Compound, Space group, Functional, C_abs/V of a small sphere in water (400–700 nm) [μm²/μm³], C_abs/V of a small sphere in water (700–1350 nm) [μm²/μm³]
tetragonal RhCuZn₂, I4/mmm, r2SCAN meta-GGA, 23, 5.4
rhombohedral ScZrN₂, R3̄m, r2SCAN meta-GGA, 41, 4.1
cubic TiCoNiGa, F4̄3m, r2SCAN meta-GGA, 8.8, 2.9
orthorhombic Ni₃PtGa₂, Cmmm, r2SCAN meta-GGA, 19, 3.9
rhombohedral GaAlBi₂, R3m, r2SCAN+rVV10, 9.2, 2.9
BaPd2Bi2, P21/m, r2SCAN+rVV10, 25, 7.5
rhombohedral Ba₂AuAl₆Si₄, R3̄m, r2SCAN meta-GGA, 9.2, 5.1
tetragonal CaY₃Ru₂, P4/mmm, r2SCAN meta-GGA, 23, 6.8
orthorhombic La₃PdAu₂, Cmmm, r2SCAN meta-GGA, 26, 8.8
rhombohedral Y₈Ge₃PS₄, R3̄m, r2SCAN meta-GGA, 15, 6.5
hexagonal IrPd₂Zn₃Ga₃, P6̄2m, r2SCAN meta-GGA, 18, 3.5
tetragonal IrAl₅, I4/mcm, r2SCAN meta-GGA, 9.1, 3.7